Task: estimate the DFT-PBEsol result for the Ag_{Ti}-Vac_{Ti} associate in hcp Ti (in the lowest form on its migration path).
Answer: solute local moment 0.0 μ_B and total magnetization change on defect formation 0.0 μ_B

Q: What does RPBE give for Mn on Ti's site next to a vacancy of Ti in C54 TiSi2 in Fddd (in the lowest form on its migration path) (remark: not checked against measurements)?
A: The solute local moment is 0.0 μ_B and the total magnetization change on defect formation is 0.0 μ_B.